TaSiP (P4/nmm), (100) surface, 8.5 Å film
functional: r²SCAN
mean distance to the nearest neighbour: 2.502 Å
distance between the film's outermost nuclei: 7.014 Å
shortest distance between two atoms: 2.439 Å

CaLa₂Te₃ (10-10) surface (P-3m1, #164), 15.5 Å thin film
functional: r²SCAN
mean distance to the nearest neighbour: 3.134 Å
distance between the film's outermost nuclei: 14.31 Å
shortest distance between two atoms: 3.024 Å

Mn₂FeB₂ (P4/mbm, #127)
functional: GGA-PBEsol
density of states within about 0.4 eV of the Fermi level: 0.824 states/eV per atom
spin polarisation near the Fermi level: 14.26 %
largest spin moment on one atom: 1.538 μB

Ir₂BiSbSe₂ (P2₁, #4)
functional: BLYP
hole mass (harmonic mean over directions): 0.392 m_e

Ni₃PdAl₄Pb₄ (P-43m, #215)
functional: PET-OMat-S (machine-learned potential)
bulk modulus: 87 GPa

NpCuPO (P4/nmm, #129)
functional: vdW-DF2
density of states within about 0.4 eV of the Fermi level: 1.012 states/eV per atom
spin polarisation near the Fermi level: 92.19 %
largest spin moment on one atom: 3.213 μB

Pt₃Sn (0001) surface (P6₃/mmc, #194), 9.2 Å thin film
functional: HSE
remark: doubtful: it includes the strain energy of another functional's geometry
surface energy: 1.25 J/m2

ordered ReSe₀.₅Te₁.₅ (P-1, #2), 2D sheet, 1 layer thick
functional: r2SCAN+D3(BJ)
energy of formation: -0.12 eV/atom

Li₃LaAgAu₃ (Cm, #8)
functional: r²SCAN
remark: doubtful: it includes the strain energy of another functional's geometry
energy of mixing from Li3LaAg4 and Li3LaAu4 in the R-3m structure: -28.51 meV/atom

TaWO₄ (Cm, #8), 2D sheet, 2 layers thick
functional: v2-sregTM
work function: 7.26 eV

Mn₂Rh₄AlSi (P4/mmm, #123)
functional: SOGGA
density of states within about 0.4 eV of the Fermi level: 0.362 states/eV per atom
spin polarisation near the Fermi level: 51.82 %
largest spin moment on one atom: 3.588 μB
magnetocrystalline anisotropy (positive for an easy axis): 0.008 meV/atom
magnetocrystalline anisotropy per volume (positive for an easy axis): 0.099 MJ/m³
orbital moment of the most magnetic element: 0.021 μB

Zr₂S₃ (P-31c, #163), neutral native Zr interstitial, 40-atom host supercell, Zr-rich regime
functional: MACE-MPA-0 (machine-learned potential)
defect formation energy: -1.24 eV

SrCaCuSb (I-4m2)
functional: GGA-PBEsol
remark: doubtful: the gap is so narrow that the bands may be crossed or inverted
calculated band gap: 0.11 eV

MgZrGa₂ (P4/mmm, #123), neutral vacant Ga site, 32-site supercell
functional: r²SCAN
density of states within about 0.4 eV of the Fermi level: 0.309 states/eV per atom

GdCuO2 (R-3m)
functional: HISS
calculated band gap: 4.30 eV

Y₃AsS₂ (10-10) surface (P-3m1, #164), 3.4 Å thin film
functional: HSE
remark: doubtful: the k-points may have missed a band edge, or a crossing of bands
calculated band gap: 0.60 eV

ZrTiAs (I4/mmm, #139)
functional: LDA (VWN)
density of states within about 0.4 eV of the Fermi level: 0.631 states/eV per atom

Ni₆SnTe₂ (100) surface (I4mm, #107), 7.5 Å thin film
functional: r²SCAN
density of states within about 0.2 eV of the Fermi level: 0.782 states/eV per atom

SrPdNiAl₅ (010) surface (Imm2, #44), 10.8 Å thin film
functional: optPBE-vdW
density of states within about 0.2 eV of the Fermi level: 0.530 states/eV per atom

cubic CaSiO3 perovskite (Pm-3m), Bi substituting for Si, 1 in 8
functional: GGA-PBEsol
calculated widest gap near the Fermi level: 3.320 eV
calculated gap between filled and empty levels: 0.000 eV

V₂MoSe₆ (P-1, #2), substitutional W on the Mo site, 1 of 4 replaced
functional: rVV10
substitution energy: 0.43 eV

Ti₅Mo₃ (110) surface (P4/mmm, #123), 9.0 Å thin film
functional: HSE
remark: doubtful: it includes the strain energy of another functional's geometry
surface energy: 2.21 J/m2

Ta₅Nb₄Ru (110) surface (P4/mmm, #123), 9.1 Å thin film
functional: r2SCAN+SOC
density of states within about 0.2 eV of the Fermi level: 1.065 states/eV per atom

InRhF₆ (C2/m, #12)
functional: HSE06+D3
remark: doubtful
hole mass (harmonic mean over directions): 7.636 m_e

Cs₂NaScH₆ (Fm-3m, #225)
functional: DFT-LDA
calculated widest gap near the Fermi level: 2.496 eV
calculated gap between filled and empty levels: 2.496 eV

Zn₆GeO₈ (Fm-3m, #225)
functional: DFT-LDA
volume: 9.9 Å³/atom

Mg₂SiO₄ (magnesium orthosilicate) (Cmc2₁, #36), substitutional Pd on the Mg site (4-fold site), 1 of 12 replaced
functional: vdW-DF-cx
calculated widest gap near the Fermi level: 1.625 eV
calculated gap between filled and empty levels: 1.625 eV
lab value: undoped Mg2SiO4 (forsterite, Pnma): band gap = 8.7 eV (300 K, normal-incidence specular reflectance)

InCr₃VTe₈ (R3m, #160), neutral Cr antisite on the Te site (next to 3 Cr and 1 In), 26-site supercell
functional: PBEsol+DMFT
largest lasting moment of a d shell in the paramagnet: 4.701 μB
largest instantaneous moment of a d shell: 4.737 μB

ordered W₀.₅Mo₀.₅S₁.₅Se₀.₅ (Imm2, #44), substitutional Fe on the Mo site (site 1 of 2), 1 of 4 replaced
functional: DFT-LDA
net spin moment of the cell: 1.999 μB
largest spin moment on one atom: 1.716 μB

LaNi₄Zn₂ (I4/mmm, #139)
functional: GGA-PBEsol
energy of formation: -0.25 eV/atom

BaVRuO₆ (11-20) surface (P312, #149), 10.2 Å thin film
functional: HSE
remark: not the ground state
electron affinity: 4.36 eV

TiNi₂ (10-10) surface (P6₃/mmc, #194), 12.2 Å thin film
functional: r²SCAN
mean distance to the nearest neighbour: 2.427 Å
distance between the film's outermost nuclei: 10.97 Å
shortest distance between two atoms: 2.226 Å